formula	space group	system	method	distance from the Ir atom to its nearest neighbour, Se (charge +1) [Å]	displacement of the Ir atom from the lattice site (charge +1) [Å]	distance from the Ir atom to its nearest neighbour, Se (charge 0) [Å]	displacement of the Ir atom from the lattice site (charge 0) [Å]	distance from the Ir atom to its nearest neighbour, Se (charge -1) [Å]	displacement of the Ir atom from the lattice site (charge -1) [Å]
cristobalite-like germanium diselenide	I4̄2d	substitutional Ir on the Ge site	DD-RSH-CAM	2.32	0.02	2.32	0.19	2.34	0.48